Simulation summary

CrNb$_7$ [I4/mmm] by DFT-HSE06 -> ΔH$_f$ 0.20 eV atom⁻¹